DFT results

[SevenNet-l3i5+D3(BJ) (machine-learned potential)] HfSSe, neutral vacant S site in a sheet, 36-atom cell, from the pure elements: defect formation energy = 3.04 eV
[PBE] cubic FeSiAs in F-43m, no. 216, neutral As on the Si site, 24-atom cell, from the pure elements: defect formation energy = 0.23 eV
[SevenNet-0 (machine-learned potential)] MgZnO2 in I41/amd, neutral O vacancy, 32-atom cell, from the pure elements: defect formation energy = 5.59 eV
[PBEsol] tetragonal TiNb3Co8 in P-4m2, no. 115, neutral vacant Co site (site 1 of 2), 24-atom cell, from the pure elements: defect formation energy = 2.14 eV
[PET-OMat-S (machine-learned potential)] RhAl3 in Pm-3m, neutral Rh vacancy, 32-atom cell, Rh-rich: defect formation energy = 2.52 eV
[optB86b-vdW] 4H-carborundum in P63mc, no. 186, neutral vacant C site (site 2 of 2), 32-atom cell, C-rich (remark: doubtful: it includes the strain energy of another functional's geometry): defect formation energy = 4.06 eV
[PBE] rhombohedral MgGeTi2O6 in R3, no. 146, neutral vacant O site (3-fold site), 40-atom cell, from the pure elements: defect formation energy = 4.99 eV
[PBEsol] hexagonal tungsten monocarbide in P-6m2, no. 187, neutral vacant C site, 36-atom cell, C-rich: defect formation energy = 2.82 eV
[r2SCAN] wurtzite AlAs in P63mc, neutral Al-on-As antisite, 72-atom cell, Al-rich: defect formation energy = 2.91 eV
[PBE] KNbO3 in Pm, neutral Nb vacancy, 30-atom cell, from the pure elements: defect formation energy = 13.15 eV
[r2SCAN+SOC] orthorhombic HfZrN in Pmn21, no. 31, neutral vacant Hf site, 24-atom cell, from the pure elements (remark: doubtful: it includes the strain energy of another functional's geometry): defect formation energy = 4.00 eV
[revTPSS] rhombohedral PbSnSeTe in R3m, no. 160, neutral vacant Te site, 28-atom cell, from the pure elements (remark: doubtful: it includes the strain energy of another functional's geometry): defect formation energy = 1.61 eV
[r2SCAN+rVV10] trigonal ScGe2SbTe5 in P3m1, no. 156, neutral vacant Sb site, 36-atom cell, from the pure elements (remark: doubtful): defect formation energy = 1.00 eV
[PET-MAD-S 1.6 (machine-learned potential)] hexagonal Y10Ge3Si3 in P-62m, no. 189, neutral vacant Y site (next to 3 Ge), 32-atom cell, from the pure elements: defect formation energy = 2.69 eV
[rVV10] rhombohedral yttrium monoaluminate in R32, no. 155, neutral Y interstitial, 40-atom cell, from the pure elements (remark: doubtful: it includes the strain energy of another functional's geometry): defect formation energy = 4.67 eV
[PBE] trigonal NiCuAl in P3m1, no. 156, neutral Al on the Ni site, 27-atom cell, from the pure elements: defect formation energy = -0.46 eV
[PET-MAD-S 1.6 (machine-learned potential)] trigonal WTiN2 in P-3m1, no. 164, neutral vacant W site, 36-atom cell, from the pure elements: defect formation energy = -0.09 eV
[SevenNet-0 (machine-learned potential)] monoclinic Zr2Nb3CN4 in Cm, no. 8, neutral Nb on the Zr site (next to 6 N), 30-atom cell, from the pure elements: defect formation energy = 1.74 eV
[PBEsol] TaNbN2 in P-6m2, neutral H interstitial, 36-atom cell, from the pure elements: defect formation energy = 1.02 eV
[PBE] monoclinic GeSi2N4 in P21/m, no. 11, neutral vacant N site (site 4 of 4), 28-atom cell, from the pure elements: defect formation energy = 3.23 eV
[PBE] h-BN-type magnesia, neutral vacant Mg site, 32-atom cell, O-rich: defect formation energy = 2.92 eV
[PBEsol] trigonal Ru3CoNi2Al6 in P-3m1, no. 164, neutral vacant Ru site (site 2 of 2), 36-atom cell, from the pure elements: defect formation energy = 1.30 eV
[PW91] orthorhombic GaAl5P6 in C222, no. 21, neutral vacant P site (next to 3 Al and 1 Ga), 24-atom cell, from the pure elements (remark: doubtful: it includes the strain energy of another functional's geometry): defect formation energy = 3.90 eV
[PBEsol] monoclinic Sn4GeSeTe4 in Cm, no. 8, neutral vacant Sn site (site 3 of 4), 30-atom cell, from the pure elements: defect formation energy = 0.83 eV
[LDA] rhombohedral HgIn in R-3m, no. 166, neutral interstitial N atom, 32-atom cell, Hg-rich (remark: doubtful: it includes the strain energy of another functional's geometry): defect formation energy = 0.65 eV
[PBE] monoclinic Na3Li3Cl4I2 in P2/m, no. 10, neutral vacant Cl site (site 1 of 2), 24-atom cell, from the pure elements (remark: doubtful: it includes the strain energy of another functional's geometry): defect formation energy = 4.50 eV
[MACE-MPA-0 (machine-learned potential)] S-phase MgCuAl2, neutral Mg on the Cu site, 32-atom cell, from the pure elements: defect formation energy = 1.81 eV
[SevenNet-0 (machine-learned potential)] trigonal In3AsSb2 in P3m1, no. 156, neutral vacant In site (next to 3 As and 1 Sb), 24-atom cell, from the pure elements: defect formation energy = 1.83 eV
[PBE] orthorhombic Sr3Ir2O7 in Ccce, no. 68, neutral vacant Sr site (8-fold site), 48-atom cell, from the pure elements (remark: doubtful: it includes the strain energy of another functional's geometry): defect formation energy = 6.11 eV
[WC] orthorhombic Mg3ZnO4 in Cmmm, no. 65, neutral vacant Mg site (site 1 of 2), 32-atom cell, from the pure elements (remark: doubtful: it includes the strain energy of another functional's geometry): defect formation energy = 8.51 eV
[PET-OMat-S (machine-learned potential)] wurtzite ZnS in P63mc, neutral Li interstitial, 36-atom cell, Zn-rich: defect formation energy = -0.13 eV
[PBEsol] trigonal In3GaN4 in P3m1, no. 156, neutral vacant N site (site 2 of 4), 32-atom cell, from the pure elements (remark: doubtful: it includes the strain energy of another functional's geometry): defect formation energy = 1.55 eV